Formula  Symmetry  Functional  Result
PtTe$_4$Cl  C2/m, monoclinic  r2SCAN+rVV10  per-atom electron population of the occupied Cl(3p) states 5.5; Cl 3p-band center vs. VBM (occupied states) -3.07 eV
BiSn5Se6  C2/m  r2SCAN+rVV10  per-atom electron population of the occupied Se(4p) states 4.5; occupied Se 4p band center relative to the Fermi level -3.98 eV
Ba$_3$Sr$_9$Al$_4$O$_{16}$F$_4$  P422, tetragonal  r2SCAN  per-atom electron population of the occupied F(2p) states 5.8; F 2p-band center vs. VBM (occupied states) -4.61 eV
Zr$_5$Te  C2/m, monoclinic  r2SCAN  per-atom electron population of the occupied Zr(4d) states 3.2; occupied Zr 4d band center relative to the Fermi level -1.27 eV; per-atom electron population of the occupied Te(5s) states 1.6; occupied Te 5s band center relative to the Fermi level -12.91 eV; per-atom electron population of the occupied Te(5p) states 4.3; occupied Te 5p band center relative to the Fermi level -4.84 eV
Ca$_3$Pd$_4$Sb$_2$  C2/m, monoclinic  r2SCAN  per-atom electron population of the occupied Pd(4d) states 9.5; occupied Pd 4d band center relative to the Fermi level -2.96 eV; per-atom electron population of the occupied Sb(5s) states 1.7; occupied Sb 5s band center relative to the Fermi level -9.79 eV; per-atom electron population of the occupied Sb(5p) states 4.1; occupied Sb 5p band center relative to the Fermi level -3.17 eV
LiHg$_2$Br$_5$  P1, triclinic  r2SCAN+rVV10  per-atom electron population of the occupied Hg(5d) states 9.9; Hg 5d-band center vs. VBM (occupied states) -5.74 eV; per-atom electron population of the occupied Br(4p) states 5.5; Br 4p-band center vs. VBM (occupied states) -1.44 eV
InGa$_2$AlO$_6$  C2/c, monoclinic  r2SCAN  per-atom electron population of the occupied Ga(4p) states 0.8; Ga 4p-band center vs. VBM (occupied states) -3.62 eV; per-atom electron population of the occupied Al(3p) states 0.6; Al 3p-band center vs. VBM (occupied states) -3.69 eV; per-atom electron population of the occupied O(2p) states 5.0; O 2p-band center vs. VBM (occupied states) -2.61 eV
Pd$_{15}$Zn$_4$Sb  P4/mmm, tetragonal  r2SCAN  per-atom electron population of the occupied Pd(4d) states 9.4; occupied Pd 4d band center relative to the Fermi level -2.65 eV; per-atom electron population of the occupied Zn(3d) states 10; occupied Zn 3d band center relative to the Fermi level -6.99 eV; per-atom electron population of the occupied Sb(5s) states 1.6; occupied Sb 5s band center relative to the Fermi level -9.67 eV
CaLa$_3$Co$_2$O$_8$  Cm, monoclinic  r2SCAN+U  per-atom electron population of the occupied La(5d) states 1.2; La 5d-band center vs. VBM (occupied states) -3.31 eV; per-atom electron population of the occupied La(4f) states 0.2; La 4f-band center vs. VBM (occupied states) -2.44 eV; per-atom electron population of the occupied Co(3d) states 7.1; Co 3d-band center vs. VBM (occupied states) -3.37 eV
BaLaAg$_2$Sb$_2$  P$\bar{3}$m1, trigonal  r2SCAN+rVV10  per-atom electron population of the occupied Ba(5p) states 6.0; occupied Ba 5p band center relative to the Fermi level -14.44 eV; per-atom electron population of the occupied La(5d) states 2.3; occupied La 5d band center relative to the Fermi level -2.59 eV; per-atom electron population of the occupied La(4f) states 0.2; occupied La 4f band center relative to the Fermi level -2.30 eV
Sc4CCl6  Pbam  r2SCAN  per-atom electron population of the occupied Sc(3d) states 1.6; occupied Sc 3d band center relative to the Fermi level -3.50 eV; per-atom electron population of the occupied C(2p) states 3.5; occupied C 2p band center relative to the Fermi level -2.85 eV; per-atom electron population of the occupied Cl(3p) states 5.4; occupied Cl 3p band center relative to the Fermi level -5.67 eV
ZrTaNbIr  F-43m  r2SCAN  per-atom electron population of the occupied Ir(5d) states 7.8; occupied Ir 5d band center relative to the Fermi level -3.43 eV
Ca$_3$Cr$_2$Ti$_3$O$_{12}$  Ia$\bar{3}$d, cubic  r2SCAN+U  per-atom electron population of the occupied Cr(3d) states 4.0; Cr 3d-band center vs. VBM (occupied states) -2.02 eV; per-atom electron population of the occupied Ti(3d) states 2.0; Ti 3d-band center vs. VBM (occupied states) -3.44 eV; per-atom electron population of the occupied O(2p) states 5.0; O 2p-band center vs. VBM (occupied states) -2.90 eV
C$_{14}$H$_8$O$_3$  C2/c, monoclinic  r2SCAN+rVV10  per-atom electron population of the occupied C(2p) states 2.7; C 2p-band center vs. VBM (occupied states) -4.91 eV; per-atom electron population of the occupied H(1s) states 0.7; H 1s-band center vs. VBM (occupied states) -5.41 eV; per-atom electron population of the occupied O(2p) states 4.4; O 2p-band center vs. VBM (occupied states) -3.89 eV
C26H32N6NiO8  P-1  r2SCAN+rVV10  per-atom electron population of the occupied N(2p) states 3.3; N 2p-band center vs. VBM (occupied states) -6.93 eV; per-atom electron population of the occupied H(1s) states 0.6; H 1s-band center vs. VBM (occupied states) -6.60 eV; per-atom electron population of the occupied Ni(3d) states 8.3; Ni 3d-band center vs. VBM (occupied states) -1.92 eV
DySe  Fm-3m  r2SCAN  per-atom electron population of the occupied Dy(5d) states 2.3; per-atom electron population of the occupied Se(4p) states 4.5; occupied Se 4p band center relative to the Fermi level -5.37 eV